Computed values

Crystal, Space group, System, Theory, Remark, Result
Cu2O, Pn-3m, "Cl on O's site next to Cl on O's site, charge 0, atom: O with 4 Cu at 1.81 to 2.03 Å, 2.0 Å from the defect", HSE06 ΔSCF on r2SCAN geometries, such values missed their lab check, ΔBE(O 1s) vs. defect-free bulk -0.66 eV
amorphous oxide of In and Ga in the atomic ratio 1:5, -, "O atom (neighbours Ga at 1.87 Å (which has 4 O), Ga at 1.88 Å (4 O), Ga at 1.97 Å (4 O); 1.99 Å from the defect) at an O vacancy (charge +2; the missing O was bonded to 1 In and 2 Ga; nearest metals Ga at 2.1 Å, Ga at 2.3 Å, In at 2.4 Å, Ga at 3.1 Å and Ga at 3.2 Å)", HSE06 ΔSCF on r2SCAN geometries, "not checked against measurements; a learned potential made the glass; includes a lasting rearrangement of the glass; without the cell's charged background, about 0.2 eV higher per unit of positive charge", O 1s core-level shift (CLS) from the mean O binding energy in the pristine film 0.58 eV
amorphous Ga-Zn oxide (Ga:Zn = 5:1), -, "O atom (neighbours Ga at 1.83 Å (which has 5 O), Ga at 1.84 Å (4 O), Zn at 2.11 Å (5 O)), defect-free, quenched sample 3", r2SCAN ΔSCF, not checked against measurements; a learned potential made the glass, O 1s core-level shift (CLS) from the mean O binding energy in the pristine film -0.08 eV
ZrSiO4 (zirconium(IV) silicate), I41/amd, "complex of a P-for-Si substitution and a H interstitial defect (P_Si–H_i), charge -2, atom: O with 2 Zr at 1.93 to 2.04 Å, 2.1 Å from the defect", HSE06 ΔSCF on r2SCAN geometries, such values missed their lab check, ΔBE(O 1s) vs. defect-free bulk -2.74 eV
"dried amorphous SiO2, with strained, exposed Si and 1.4 free OH per nm²", -, "O atom (bonded to S) of intact adsorbed MeSO3H, coverage 0.69 per nm²", PBEsol ΔSCF on r2SCAN+rVV10 geometries, "not checked against measurements; one small patch, and a learned potential made the glass; the surface is metastable, as it has a lower form; at best metastable, as a reacted form is lower", "core-level O 1s binding-energy shift (relative to O bonded to S in gaseous MeSO3H, 1.43 Å from its heavy neighbour) 0.43 eV"
amorphous oxide of In and Ga in the atomic ratio 2:1, -, "O atom (of a hydroxyl; neighbours In at 2.09 Å (which has 7 O), In at 2.19 Å (6 O), In at 2.36 Å (6 O); H at 1.006 Å; 1.01 Å from the defect) at interstitial H (charge +1; as a hydroxyl; nearest metals In at 2.3 Å, In at 2.5 Å, In at 2.8 Å, In at 2.8 Å and In at 2.8 Å)", r2SCAN ΔSCF, "a learned potential made the glass; without the cell's charged background, about 0.2 eV higher per unit of positive charge", O 1s core-level shift (CLS) from the mean O binding energy in the pristine film 0.82 eV
amorphous In-Ga oxide (In:Ga = 3:1), -, "O atom (neighbours In at 2.09 Å (which has 5 O), In at 2.14 Å (6 O), In at 2.20 Å (6 O), In at 2.31 Å (6 O)), defect-free, quenched sample 8", LAK ΔSCF on r2SCAN geometries, not checked against measurements; a learned potential made the glass, O 1s core-level shift (CLS) from the mean O binding energy in the pristine film 0.07 eV
amorphous phase of In-Ga-Zn-O with 2:3:1 cation stoichiometry, -, "O atom (neighbours Zn at 1.89 Å (which has 4 O), In at 2.04 Å (4 O), In at 2.20 Å (6 O)), undefected host, quenched structure no. 3", LAK ΔSCF on r2SCAN geometries, not checked against measurements; a learned potential made the glass, O 1s core-level shift (CLS) from the mean O binding energy in the pristine film -0.84 eV
amorphous oxide of Ga and Zn in the atomic ratio 1:1, -, "O atom (of a hydroxyl; neighbours Ga at 1.98 Å (which has 5 O), Zn at 2.08 Å (5 O), Zn at 2.25 Å (5 O); H at 0.983 Å; 0.98 Å from the defect) at interstitial H (charge +1; as a hydroxyl; nearest metals Zn at 2.5 Å, Ga at 2.5 Å, Zn at 2.5 Å, Zn at 2.6 Å and Ga at 2.8 Å)", LAK ΔSCF on r2SCAN geometries, "a learned potential made the glass; includes a lasting rearrangement of the glass; without the cell's charged background, about 0.2 eV higher per unit of positive charge", O 1s core-level shift (CLS) from the mean O binding energy in the pristine film 1.54 eV
amorphous phase of In-Ga-Zn-O with 3:1:1 cation stoichiometry, -, "O atom (neighbours Ga at 1.84 Å (which has 4 O), Zn at 2.04 Å (5 O), Zn at 2.17 Å (4 O), In at 2.22 Å (4 O); 2.71 Å from the defect) at an O vacancy (charge 0; the missing O was bonded to 2 In and 2 Zn; nearest metals In at 1.6 Å, In at 1.8 Å, Zn at 2.3 Å, Zn at 2.5 Å and Zn at 3.2 Å)", HSE06 ΔSCF on r2SCAN geometries, not checked against measurements; a learned potential made the glass; includes a lasting rearrangement of the glass, O 1s core-level shift (CLS) from the mean O binding energy in the pristine film 0.04 eV
"SiO2 on InGaZnO4 (both amorphous, model 2)", -, O atom (bonded to 1 N at 1.50 Å and 2 Si at 1.71 to 1.77 Å; bonded to the added N; 1.4 Å into the amorphous SiO2 from the interface) at an O vacancy with added N (charge +1; 1.6 Å into the amorphous SiO2 from the interface) in a stack, r2SCAN ΔSCF on HSE06 geometries, atoms' shifts narrowly missed their lab check; one small model of the interface; includes this model's interface dipole, O 1s XPS peak shift toward higher binding energy from the average position inside the amorphous InGaZnO4 before the defect is introduced 4.09 eV
bare Mo(110) surface, -, "O atom (bonded to C and Ti) of intact adsorbed Ti(OiPr)4, adsorbed at a surface density of 0.65 × 10¹⁴ per cm²", r2SCAN ΔSCF on r2SCAN+rVV10 geometries, "not checked against measurements; the hole is probably overscreened in this small cell; a charge-transfer final state, so the main line may lie higher", "core-level O 1s binding-energy shift (relative to O bonded to C and Ti in gaseous Ti(OiPr)4, after adding the adsorbate-free surface's work function) -0.11 eV; final-state (screening) part of the O 1s shift (relative to O bonded to C and Ti in gaseous Ti(OiPr)4, after adding the adsorbate-free surface's work function) -1.95 eV"
amorphous phase of In-Ga-Zn-O with 3:2:1 cation stoichiometry, -, "O atom (of a hydroxyl; neighbours Ga at 1.93 Å (which has 4 O), In at 2.33 Å (6 O), In at 2.60 Å (6 O); H at 0.973 Å; 0.97 Å from the defect) at interstitial H (charge +1; as a hydroxyl; nearest metals Ga at 2.4 Å, Zn at 2.7 Å, In at 2.7 Å, Ga at 2.8 Å and In at 3.2 Å)", LAK ΔSCF on r2SCAN geometries, "a learned potential made the glass; without the cell's charged background, about 0.2 eV higher per unit of positive charge", O 1s core-level shift (CLS) from the mean O binding energy in the pristine film 2.34 eV
bare anatase TiO2(101), -, "O atom (bonded to H and C; donating an H bond to O) of intact adsorbed hexafluoroacetylacetone (enol), coverage 0.86 per nm²", r2SCAN ΔSCF on r2SCAN+rVV10 geometries, "not checked against measurements; at best metastable, as a reacted form is lower", oxygen 1s core-level binding-energy shift relative to O bonded to H and C in gaseous Hhfac -2.13 eV; initial-state part of the O 1s shift (relative to O bonded to H and C in gaseous Hhfac) -1.17 eV; final-state (screening) part of the O 1s shift (relative to O bonded to H and C in gaseous Hhfac) -0.96 eV
amorphous Al2O3 capped with amorphous HfO2, -, O atom (bonded to 3 Hf at 2.08 to 2.27 Å; 2.4 Å from the defect's centre; 4.4 Å into the amorphous HfO2 from the interface) at an O vacancy (charge +2; 5.1 Å into the amorphous HfO2 from the interface) in a stack, PBEsol ΔSCF on HSE06 geometries, atoms' shifts narrowly missed their lab check; one small model of the interface; includes a wider rearrangement of the stack, "ΔEB(O 1s) relative to the same atom in the defect-free system 0.36 eV; O 1s chemical shift due to initial-state effects, relative to the same atom in the defect-free system 0.46 eV; O 1s chemical shift due to final-state effects, relative to the same atom in the defect-free system -0.10 eV"
clean Si-Co-Si trilayer-terminated CoSi2(111), -, "O atom (in C4CoO4; bonded to C, and to Si of the surface) of reacted Co2(CO)8 (split into 2 × C4CoO4 (on Co and Si)), adsorbed at a surface density of 0.91 × 10¹⁴ per cm²", RPBE ΔSCF on r2SCAN+rVV10 geometries, not checked against measurements; other products may be lower, "ΔEB(O 1s) + Φ(adsorbate-free surface), relative to the average over 6 O bonded to C in gaseous Co2(CO)8 -2.62 eV"
Mo(110)/m-HfO2(010)/Mo(110) MIM structure with 5.6 added oxygen atoms per nm², -, O atom (bonded to 1 Al at 2.06 Å and 3 Hf at 2.08 to 2.23 Å; bonded to the added Al; 4.4 Å into the monoclinic HfO2(010) from the electrode's outer plane) at Al on Hf's site (3.3 Å into the monoclinic HfO2(010) from the electrode's outer plane) in a stack, r2SCAN ΔSCF, atoms' shifts narrowly missed their lab check; one small model of the interface; atoms move off their sites; the shift's zero is unsure by a few tenths of an eV, O 1s binding energy shift referenced to the average in defect-free monoclinic HfO2(010) at 3–5.5 Å from the metal 0.10 eV
amorphous In3GaZn2O8 capped with amorphous Al2O3, -, O atom (bonded to 2 Al at 1.69 to 1.70 Å with an angle of 136°; 3.7 Å from the defect's centre; 1.9 Å into the amorphous Al2O3 from the interface) at an O vacancy (charge +2; 4.2 Å into the amorphous Al2O3 from the interface) in a stack, PBEsol ΔSCF on HSE06 geometries, atoms' shifts narrowly missed their lab check; one small model of the interface; includes a wider rearrangement of the stack; an unsure alignment, "O 1s XPS peak shift toward higher binding energy from the average position inside the amorphous Al2O3 before the defect is introduced -0.99 eV; initial-state component of the O 1s binding-energy shift, referenced to the average peak position inside the pristine a-Al2O3 -0.79 eV; screening contribution to the O 1s binding-energy shift with respect to the average inside the a-Al2O3 without the defect -0.20 eV"
In2O3 with an amorphous structure, -, "O atom (of a hydroxyl; neighbours In at 2.14 Å (which has 5 O), In at 2.28 Å (5 O), In at 2.34 Å (6 O); H at 1.027 Å; 1.03 Å from the defect) at interstitial H (charge +1; as a hydroxyl; nearest metals In at 2.6 Å, In at 2.7 Å, In at 2.7 Å, In at 2.9 Å and In at 2.9 Å)", LAK ΔSCF on r2SCAN geometries, "a learned potential made the glass; without the cell's charged background, about 0.2 eV higher per unit of positive charge", O 1s core-level shift (CLS) from the mean O binding energy in the pristine film 1.33 eV
orthorhombic Hf0.5Zr0.5O2(100) on amorphous SiO2, -, O atom (bonded to 1 Si at 1.61 Å and 1 Hf at 2.15 Å with an angle of 125°; 6.3 Å from the defect's centre; 0.7 Å into the amorphous SiO2 from the interface) at interstitial H (charge -1; 0.4 Å into the amorphous SiO2 from the interface) in a stack, PBEsol ΔSCF on HSE06 geometries, atoms' shifts narrowly missed their lab check; one small model of the interface; the alloy is an ordered stand-in; includes this model's interface dipole, O 1s core-level shift vs. the average line in pristine orthorhombic Hf0.5Zr0.5O2 -0.45 eV; O 1s initial-state shift relative to the mean line in orthorhombic-phase Hf0.5Zr0.5O2 without the defect -1.13 eV; final-state part of the O 1s CLS vs. the mean line in the interior of defect-free o-Hf0.5Zr0.5O2 0.68 eV
Al2O3 layer on the 4H-SiC(0001) surface, -, O atom (bonded to 1 Si at 1.70 Å and 2 Al at 1.90 to 1.96 Å; 2.7 Å from the defect's centre; 0.8 Å into the amorphous Al2O3 from the interface at the Si face (0001) of 4H-SiC) at interstitial H (charge -1; 2.8 Å into the amorphous Al2O3 from the interface at the Si face (0001) of 4H-SiC) in a stack, HSE06 ΔSCF, atoms' shifts narrowly missed their lab check; one small model of the interface; includes a wider rearrangement of the stack; atoms move off their sites, ΔEB(O 1s) relative to the same atom in the defect-free system 1.29 eV
ordered Hf0.5Zr0.5O2, Pc, "complex of a La-for-Hf substitution and an Y-for-Hf substitution (La_Hf–Y_Hf), polar orthorhombic phase, Hf and Zr in alternate (001) planes, charge 0, atom: O with 1 O at 1.49 Å, 1 Zr at 2.15 Å, 1 Y at 2.25 Å and 1 La at 2.49 Å, 2.3 Å from the defect", HSE06 ΔSCF on r2SCAN geometries, such values missed their lab check, O 1s core-level shift relative to the same site in the perfect crystal 3.27 eV; O 1s core-level shift with respect to the site-averaged pristine bulk value 3.03 eV
bare Co(0001), -, "O atom (bonded to H and C) of intact adsorbed EtCOOH, coverage 1.19 per nm²", r2SCAN ΔSCF on r2SCAN+rVV10 geometries, not checked against measurements, "core-level O 1s binding-energy shift (relative to O bonded to H and C in gaseous EtCOOH, after adding the adsorbate-free surface's work function) -1.41 eV; initial-state part of the O 1s shift (relative to O bonded to H and C in gaseous EtCOOH, after adding the adsorbate-free surface's work function) 1.84 eV; final-state (screening) part of the O 1s shift (relative to O bonded to H and C in gaseous EtCOOH, after adding the adsorbate-free surface's work function) -3.25 eV"
rutile SnO2(110) hydroxylated to 4.7 terminal OH and 4.7 bridging OH per nm², -, "O atom (in CHO2; bonded to C, and to Sn of the surface) of the adsorbed product of the step OH* + HCOOH → O2CH* + H2O, adsorbed at a surface density of 0.78 × 10¹⁴ per cm²", r2SCAN ΔSCF on r2SCAN+rVV10 geometries, not checked against measurements; the product may have lower forms, "O 1s binding energy minus that of O bonded to C in gaseous HCOOH -1.44 eV; O 1s binding-energy shift excluding final-state relaxation, relative to O bound to C in gaseous HCOOH 0.66 eV; final-state contribution to the O 1s core-level shift relative to O bonded to C in gas-phase HCOOH -2.10 eV"